BaRh2B2 (I4/mmm), (101) surface, 7.3 Å film / r2SCAN / γ_surf: 1.44 J/m²
Sc3Ir2Cu (Cmmm), (100) surface, 9.1 Å film / LDA / density of states N(E) averaged over approximately E_F ± 0.2 eV: 0.568 states/eV per atom